DFT results

TlAgOsCl6 (C2)
functional: r2SCAN+rVV10
electrons per atom (filled shells, Tl 6s): 1.9
band centre from the valence band top (filled shells, Tl 6s): -4.11 eV
electrons per atom (filled shells, Tl 6p): 0.8
electrons per atom (filled shells, Ag 4d): 9.9
band centre from the valence band top (filled shells, Ag 4d): -2.35 eV
electrons per atom (filled shells, Os 5d): 6.1

BaNb2O3(AsO4)2 (R-3m, No. 166)
functional: r2SCAN shifted to the HSE06 gap
refractive index at 589 nm (across c): 1.99
refractive index at 589 nm (along c): 1.95

CoP2 (Pnnm)
functional: DFT-r2SCAN
unscreened plasma energy of free electrons: 3.34 eV
least unscreened plasma energy over polarisations: 2.36 eV
lowest plasmon: 1.02 eV
interband onset: 1.30 eV
width of clear window above plasmon: 0.28 eV
sunlight absorbed by an opaque piece: 57 %

AlSiAsSe (P3m1, No. 156)
functional: r2SCAN+rVV10 shifted to the HSE06 gap
calculated onset above band gap: 1.02 eV
onset of direct absorption at 10 per μm: 2.95 eV
direct absorption at 589 nm: 0.00 per μm
efficiency of an ideal solar cell 0.5 μm thick by direct absorption: 7.2 %

AgMn(PO4)2 (P-1, No. 2)
functional: r2SCAN+U
gap slope with pressure: -19.3 meV/GPa
calculated gap slope with log volume: 0.43 eV
calculated least direct gap slope with log volume: 0.50 eV
log moment slope with log volume: 0.00
hydrostatic bulk modulus: 22.5 GPa

Cs(O2)4 (Immm, No. 71)
functional: DFT-HSE06
sizes of the largest moments within atomic spheres (O): 0.54 μB

FeCo3Ir (C2/m, No. 12)
functional: DFT-r2SCAN
net magnetic moment: 1.90 μB/atom

Dy2Sn2O7 (Fd-3m)
functional: DFT-r2SCAN
electrons per atom (filled shells, Dy 5d): 1.1
band centre from the valence band top (filled shells, Dy 5d): -2.50 eV
electrons per atom (filled shells, Sn 5s): 0.6
band centre from the valence band top (filled shells, Sn 5s): -6.16 eV
electrons per atom (filled shells, Sn 5p): 0.9
band centre from the valence band top (filled shells, Sn 5p): -3.63 eV